Computed values

compound	space group	method	formation energy [eV/atom]
Ba6IrPt	R-3	r²SCAN	-0.37
YSb2	Pnma	r²SCAN+rVV10	-0.88
Ca2PbSnTe4	P4/mmm	r²SCAN+rVV10	-1.15
FrMnF4·2H2O	C2/c	r²SCAN+U	-2.02
La2Mg16Sn	R3m	r²SCAN	-0.13
2H-CrS2	P63/mmc	r²SCAN+rVV10	-0.70
Ca2GeAs2	Cmc2_1	r²SCAN	-0.94
TaRe3Be8	P3m1	r²SCAN	-0.43